First-principles data

HSE06 (partly with r2SCAN force constants) + T-matrix and Boltzmann transport gives a boron dopant on a gallium site in ZnInGaO4 (space group R3m) (ordered supercell, defect charge +2, B displaced from the lattice site after relaxation, defect density 1e20 cm^-3, excluding scattering by free carriers) (remark: the same calculation in r2SCAN missed its lab check on dopants that give free carriers; the real, disordered material conducts heat much less well) an average mass-only phonon-defect scattering rate at 0.5 THz of 0.0037 ns⁻¹, an average mass-only phonon-defect scattering rate at 1 THz of 0.056 ns⁻¹, an average mass-only phonon-defect scattering rate at 1.5 THz of 0.27 ns⁻¹, an average mass-only phonon-defect scattering rate at 2 THz of 0.75 ns⁻¹, an average mass-only phonon-defect scattering rate at 3 THz of 1.1 ns⁻¹ and an average mass-only phonon-defect scattering rate at 4 THz of 3.9 ns⁻¹. DFT-r2SCAN predicts that an O atom (bonded to 4 In; 2.82 Å from the defect) at an O vacancy (charge +2; the missing O was bonded to 3 In and 1 Ga; nearest metals Ga at 2.1 Å, In at 2.5 Å, In at 2.5 Å, In at 2.7 Å and In at 3.3 Å) in amorphous 3:1:1 indium-gallium-zinc oxide (remark: not checked against measurements; a learned potential made the glass; without the cell's charged background, about 0.2 eV higher per unit of positive charge; with the core hole its sign may differ) has an initial-state O 1s core-level binding energy shift relative to the O average in the defect-free film of 0.47 eV and an initial-state O 1s core-level binding energy shift relative to the same atom in the defect-free structure of 0.07 eV. PBE0-D3(BJ)//ωB97X-D3(BJ) gives the gas-phase dissociative electron attachment e⁻ + Al(SiMe3)Cl → Al(SiMe3) + Cl⁻ (remark: not checked against measurements) a thermodynamic energy threshold E_thr at 0 K of 0.64 eV. transition-state theory on r2SCAN+rVV10 predicts that (2,4-dimethylpentadienyl)(ethylcyclopentadienyl)ruthenium adsorbed on bare ruthenium(0001) (A = 1.01 nm² per cell) (remark: crowded by its periodic images; the adsorbed molecule has a nearly broken bond) has an Arrhenius activation energy for molecular desorption (250 °C) of 3.41 eV, a lg(A/s⁻¹) for desorption of the undissociated molecule, T = 250 °C of 19.5, a log10[k_des,mol (s⁻¹)] at 150 °C of -21.1, a log10[k_des,mol (s⁻¹)] at 250 °C of -13.4, a log10[k_des,mol (s⁻¹)] at 350 °C of -8.1 and a log10[k_des,mol (s⁻¹)] at 450 °C of -4.3. r2SCAN+rVV10 gives Zr(NMe2)4 adsorbed on bare Co(0001) (coverage 0.68 per nm², intact) (remark: this method missed its lab check) an E_slab+ads − E_slab − E_ads,free of -2.82 eV. rev-vdW-DF2//r2SCAN+rVV10 gives bis(ethylcyclopentadienyl)ruthenium adsorbed on amorphous HfO2 with 6.7 OH per nm² (1.19 nm² cell) (remark: not checked against measurements; crowded by its periodic images; one patch of a glass that a learned potential made) a molecular adsorption energy (negative if bound) of -1.16 eV. PBEsol on r2SCAN+rVV10 geometries predicts that rutile-phase TiO2 containing 2 Al in place of Ti and 1 vacant O site per 8 formula units (lowest-energy configuration found, (101) film under +1% biaxial strain, space group P1, ideal rutile axes) (remark: this method missed its lab check) has an ε∞ along a of 5.49, an ion-clamped dielectric constant along b of 5.51 and an ε^∞_cc of 6.49. r2SCAN+rVV10 predicts that the etch step (*Si)3SiH + Br2(g) → (*Si)2SiHBr + *SiBr (Br2 breaking the Si-Si back bond) on Si(111), with one H on each top Si atom (1.15 nm² cell) (remark: this method missed its lab check on barriers; a ligand bridges two atoms, which the equation doesn't show; a lower path may exist; other bonds change too) has a barrier height for the reverse reaction of 0.39 eV. transition-state theory on optB88-vdW//r2SCAN+rVV10 gives MoCl5 adsorbed on a full inhibitor layer of acetic acid (bound by AcOH + OH* → C2H3O2* + H2O; 5.7 per nm²), less one molecule per cell, on native oxide of Co metal (wurtzite CoO(0001) model, 5.7 bridging OH groups per nm²) (A = 1.40 nm², P = 10 Pa) (remark: not checked against measurements; it binds more strongly between the inhibitors; this method nearly closes the oxide's gap; with estimated vibrations) a log10 of the equilibrium site occupancy (fraction of sites) by the intact molecule at 400 °C, neglecting reactions of -2.6. LDA on r2SCAN+rVV10 geometries gives Ca_Hf–V_O complex at the 180° (010) domain wall in orthorhombic Pca2_1 Hf0.5Zr0.5O2 (with the tetragonal pattern reversed and the polar layers in register, which is locally Pbca, cations ordered in planes that alternate along c, charge 0, defect at (0, 0, 0) and (0.25, -0.25, 0.25) of the non-polar parent's cell, 3-fold O site, one defect per 53 Å² of wall) (remark: not checked against measurements) a domain-wall binding energy of the defect (positive = bound) of 0.079 eV and an abs(E_domain 1 − E_domain 2) of the defect of 0.001 eV. DFT-r2SCAN gives an O atom (bonded to 2 Ga and 2 Zn; 3.11 Å from the defect) at interstitial H (charge -1; as a hydroxyl; nearest metals Zn at 2.4 Å, Ga at 2.6 Å, Ga at 2.7 Å, Zn at 3.0 Å and Ga at 3.0 Å) in amorphous In-Ga-Zn oxide (In:Ga:Zn = 1:1:2) (remark: not checked against measurements; a learned potential made the glass; metals trap two of the electrons, and in HSE06 such forms are almost never as stable as charge +1; without the cell's charged background, about 0.2 eV higher per unit of positive charge; with the core hole its sign may differ) an initial-state O 1s core-level binding energy shift relative to the O average in the defect-free film of 1.22 eV and an initial-state O 1s core-level binding energy shift relative to the same atom in the defect-free structure of -0.01 eV. rev-vdW-DF2//r2SCAN+rVV10 predicts that the etch step (*N)SiF3 + H2O(g) → *NH + SiF3(OH)(g) (H2O breaking the last Si-N back bond; once the site has reacted with 2 HF; the site also has a dative bond to *NH2) on amorphous Si3N4 with 4.3 NH2 and 4.3 NH per nm² (at the Si that starts bonded to F at 1.61, F at 1.61, F at 1.63, N at 1.73 and N at 2.15 Å, whose 1.73 Å bond breaks, 1.16 nm² cell) (remark: not checked against measurements; one patch of a glass that a learned potential made; one site of one small amorphous model; the surface is metastable, as it has a lower form) has a binding energy of the reactant to the surface (negative if bound) of -0.41 eV.